MnHgSe2 (P6_3/mmc), neutral Mn vacancy, 32 atoms per supercell / DFT (r2SCAN) / density of states within about 0.4 eV of the Fermi level 0.304 states/eV per atom / spin polarisation near the Fermi level 22.73 % / net spin moment of the cell 18.3 μB / largest spin moment on one atom 3.411 μB
Zr5Te4 (I4/m), Ru substituting for Zr (12-fold site), 1 of 15 replaced / r2SCAN+rVV10 / density of states within about 0.4 eV of the Fermi level 0.597 states/eV per atom
ZrCuGe (I4/mmm), Si substituting for Ge, 1 of 10 replaced / DFT (PBEsol) / density of states within about 0.4 eV of the Fermi level 0.341 states/eV per atom
Hf2ZrTaSe8 (Pm) / vdW-DF2 / density of states within about 0.4 eV of the Fermi level 0.316 states/eV per atom